At the EAM (force field) level, AlW5 (C2/m) shows a polycrystalline shear modulus in the Voigt-Reuss-Hill approximation of 116.1 GPa, a Young's modulus E in the Hill approximation of 298.3 GPa, an isotropic Poisson ratio (VRH) of 0.285, a speed of sound (longitudinal, polycrystalline) of 4.893 km/s, an aggregate shear-wave velocity VS of 2.683 km/s and a θD from elastic constants of 351.7 K.
According to MACE-MPA-0 (machine-learned potential), V2MoO6 (P-31m) has a lowest zone-center optical phonon frequency (negative if imaginary) of 96.87 cm⁻¹.